| compound | symmetry | system | method | density of states N(E) averaged over approximately EF ± 0.4 eV [states/eV per atom] |
|---|---|---|---|---|
| CGe2Si3 | P3m1 | P_Ge (site 1 of 2), substituted fraction x = 1/8 | PBE | 0.179 |
| AsIn3PSb | Cmc2_1 | - | PBE | 0.420 |